DFT results

ZnCN₂ (space group R3m, rhombohedral)
functional: r2SCAN+rVV10
mass density: 3.62 g/cm^3
cohesive energy per atom: 4.86 eV atom⁻¹

AlMnSi (space group Fdd2, orthorhombic)
functional: DFT-r2SCAN
maximum local magnetic moment: 1.69 μB
saturation magnetic polarisation Js: 0.00 T
E(lowest non-FM order) − E(FM): -247 meV per magnetic atom

NiBi₆Ca₅O₁₂Cl₆ (space group Pm, monoclinic)
functional: DFT-r2SCAN
theoretical direct band gap: 1.75 eV

Au₂PtO₅ (space group P1̄, triclinic)
functional: r2SCAN+rVV10
mass density: 11.33 g/cm^3
E_hull (compound itself excluded from the hull): 93 meV/atom
cohesive energy per atom: 3.77 eV atom⁻¹

CaBa₂C₆O₆N₆ (space group R3̄, rhombohedral)
functional: DFT-HSE06
theoretical VBM–CBM gap: 6.0 eV

IrSbP (space group Pbca, orthorhombic)
functional: DFT-HSE06
theoretical VBM–CBM gap: 1.3 eV

Mn₃B₂ (space group Cmmm, orthorhombic)
functional: DFT-r2SCAN
ΔHf: -0.3 eV atom⁻¹

Pt48B25N20 (space group P-4)
functional: DFT-r2SCAN
remark: the magnetic order is undecided
maximum local magnetic moment: 0.30 μB
saturation magnetic polarisation Js: 0.10 T
magnitude of the spin polarization at the Fermi level: 11 %

monoclinic WO₃ (space group P2₁/c, monoclinic), spin polarisation off
functional: r2SCAN+rVV10
theoretical VBM–CBM gap: 2.2 eV
measured: WO3 (P21/c): band gap = 2.7 eV (indirect)

Zn₃La₂P₄ (space group P3̄m1, trigonal)
functional: r2SCAN+rVV10
magnetic moment: 0.0 Bohr magnetons per atom

AgLuCaTe₃ (space group P2₁/m, monoclinic)
functional: r2SCAN+rVV10
volume: 29 Å^3/atom

ScAs3Se6 (space group P21/m)
functional: r2SCAN+rVV10
volume: 25 Å^3/atom

CuHf₅As₃ (space group P6₃/mcm, hexagonal)
functional: DFT-r2SCAN
mass density: 12.36 g/cm^3
E_hull (compound itself excluded from the hull): 121 meV/atom
cohesive energy per atom: 5.68 eV atom⁻¹
N(EF): 0.42 per eV per atom

CaGeP (space group P2₁/m, monoclinic)
functional: DFT-r2SCAN
ΔHf: -0.8 eV atom⁻¹

MoBa₃O₅ (space group I4/mcm, tetragonal), double counting: following, bands: pbesol, kelvin: 600
functional: PBEsol+DMFT at 600 K, paramagnetic
paramagnetic DFT+DMFT gap: 0.9 eV
maximum persistent local magnetic moment along one axis in the paramagnetic state (DMFT): 1.65 μB
largest single-axis instantaneous local moment from dynamical mean-field theory: 2.06 μB

LaGeO₆P (space group P2₁, monoclinic)
functional: r2SCAN+rVV10
ΔHf: -2.7 eV atom⁻¹